Simulation summary

With r2SCAN meta-GGA, we obtain for the vacancy–N complex (V_P–N_P) in zinc blende indium monophosphide in F-43m (charge +1) a q_Bader(P) for one atom 6.2 Å from the defect center of -0.82 e.